Cs3CaTc2O8 in P-3m1 was studied in r2SCAN, where its dNN(Tc–O) equals 1.75 Å, its dNN(Ca–O) equals 2.37 Å and its dNN(Cs–O) equals 2.91 Å.

Within r2SCAN, Sr2Na3F7 in I4/mmm is found to have a dNN(Na–F) of 2.08 Å and a dNN(Sr–F) of 2.30 Å.

Within r²SCAN+rVV10, ZrSe2I2 in C2/m is found to have a NN Se–Se separation of 2.33 Å, a dNN(Zr–Se) of 2.74 Å and a dNN(Zr–I) of 2.95 Å.

Li3FrTe2 in C2/m was studied in r²SCAN+rVV10, where its dNN(Li–Te) equals 2.62 Å, its NN Li–Li separation equals 2.69 Å and its dNN(Fr–Li) equals 3.94 Å.

Within r2SCAN, CuMgP in P4/nmm is found to have a dNN(Cu–P) of 2.44 Å and a dNN(Mg–P) of 2.58 Å.

H2Cl4 in Cm was studied in r²SCAN+rVV10, where its dNN(H–Cl) equals 1.29 Å and its NN Cl–Cl separation equals 2.01 Å.

Within r²SCAN+rVV10, MgK2GeSe4 in I-42m is found to have a dNN(Ge–Se) of 2.38 Å, a dNN(Mg–Se) of 2.60 Å and a NN K–K separation of 3.32 Å.

Within r2SCAN, FeRu5Al4 in P4/mmm is found to have a dNN(Fe–Ru) of 2.56 Å and a dNN(Ru–Al) of 2.56 Å.

PaHgNaCl6 in P-31c was studied in r²SCAN+rVV10, where its dNN(Pa–Cl) equals 2.56 Å, its dNN(Na–Cl) equals 2.77 Å and its dNN(Hg–Cl) equals 3.53 Å.

In2RhMg2 in Ibam was studied in r2SCAN, where its dNN(Mg–Rh) equals 2.69 Å and its dNN(Rh–In) equals 2.70 Å.

Zn3PtY in Cmcm was studied in r2SCAN, where its dNN(Pt–Zn) equals 2.50 Å, its NN Zn–Zn separation equals 2.53 Å and its dNN(Y–Pt) equals 3.02 Å.

Within r2SCAN, Cs3CuF6 in C2/m is found to have a dNN(Cu–F) of 1.90 Å and a dNN(Cs–F) of 2.81 Å.